Compound; System; Functional; Remark; Energy relative to the average O site, charge +1 [eV]
H interstitial defect in a low-density amorphous InGaZnO4 network (5.53 g cm⁻³); averaged over the O sites of 2 In + 2 Ga type; r²SCAN; "a learned potential made the glass; not checked against measurements"; 0.18